## α-cristobalite SiO₂(101) slab bearing 4.9 single silanols (≡Si-OH) per square nanometer of surface, band of the Si-O stretch of OH bonded to Si (mixed with the bend of OH bonded to Si; motion of the slab's own bonds; 5 modes per cell) at the reacting site before the step Y-O-H* + HfCl4 → Y-O-HfCl3* + HCl (earlier: YCp3 binds at O-H and loses Cp as CpH, then H2O replaces the grafted group's Cp with OH, releasing CpH (twice)), 1.6 nm² cell
PBEsol results
remark: one OH had gained or lost an atom beforehand, which the equation doesn't show
mean length of the stretching bonds: 1.639 Å

## Mo(110) (clean), band of the C-H stretch of CH3 bonded to N (the higher in wavenumber of 2 such; 2 modes per cell) at the reacting site before the step NMe2* → MeN=CH2* + H* (earlier: NMe2 is adsorbed alone), 1.1 nm² cell
r2SCAN+rVV10 results
mean length of the stretching bonds: 1.099 Å
Cartesian force constant between the bond's two atoms (along the bond): 28.1 eV/Å²

## hydroxylated α-Al2O3(0001), with 15.3 bridging OH per nm², band of the C-O stretch of CO bonded to Ru (the lower in wavenumber of 2 such; one mode per cell) at the reacting site after the step Ru(chd)(CO)3 → Ru(chd)(CO)2* + CO (chd = 1,3-cyclohexadiene), 1.4 nm² cell
r2SCAN+rVV10 results
remark: the product may have lower forms
mean length of the stretching bonds: 1.159 Å
Cartesian force constant between the bond's two atoms (along the bond): 93.8 eV/Å²

## otherwise H-saturated Si(111) surface, band of the symmetric Si-H stretch of SiH3 bonded to Si (one mode per cell) at the reacting site after the step Si2H6(g) → Si2H5* + H* (at two neighbouring top atoms (bare Si and bare Si)), 1.2 nm² cell
r2SCAN+rVV10 results
remark: the product may have lower forms
mean length of the stretching bonds: 1.486 Å
Cartesian force constant between the bond's two atoms (along the bond): 16.6 eV/Å²

## bare (0001)-oriented β-Si₃N₄ surface, band of the N-C stretch of CH3 bonded to N (mixed with the C-C stretch of CH3 bonded to C; the lower in wavenumber of 2 such; one mode per cell) at the reacting site after the step Hf(NEtMe)4 → Hf(NEtMe)3* + NEtMe*, 1.5 nm² cell
r2SCAN+rVV10 results
remark: the product may have lower forms
mean length of the stretching bonds: 1.496 Å
Cartesian force constant between the bond's two atoms (along the bond): 15.2 eV/Å²
share of the named motion in the band: 52 %

## Ru(0001) (clean), band of the antisymmetric C-H stretch of CH3 bonded to In (4 modes per cell) at the reacting site after the step InMe3 → InMe2* + Me*, 1.0 nm² cell
PBEsol results
remark: the product may have lower forms
mean length of the stretching bonds: 1.101 Å

## hydroxylated monoclinic HfO2(-111), with 2.3 terminal OH and 2.3 bridging OH per nm², band of the C-H stretch of CH3 bonded to C (mixed with the C-H stretch of CH2 bonded to C and Ga; one mode per cell) at the reacting site after the step O-H* + GaEt3 → O-GaEt2* + C2H6, 1.3 nm² cell
r2SCAN+rVV10 results
remark: the product may have lower forms
mean length of the stretching bonds: 1.096 Å
Cartesian force constant between the bond's two atoms (along the bond): 28.9 eV/Å²
share of the named motion in the band: 56 %

## Ir(111) (clean), band of the symmetric Ru-C stretch of CH bonded to two C and Ru (one mode per cell) at the reacting site after the step RuCp2 → Ru(C5H5)* + C5H5*, 1.0 nm² cell
r2SCAN+rVV10 results
remark: the product may have lower forms
mean length of the stretching bonds: 2.235 Å
Cartesian force constant between the bond's two atoms (along the bond): 4.1 eV/Å²

## amorphous InGaZnO4 with 6.9 OH per nm², band of the Hf-O stretch of O bonded to Hf and two Zn (mixed with the symmetric Zn-O stretch of O bonded to Hf and two Zn; one mode per cell) at the reacting site before the step O-H* + O-HfCl3* → (O)2HfCl2* + HCl (earlier: HfCl4 binds at O-H and loses Cl as HCl), 1.2 nm² cell
rev-vdW-DF2 results
remark: one small patch, and a learned potential made the glass
mean length of the stretching bonds: 1.935 Å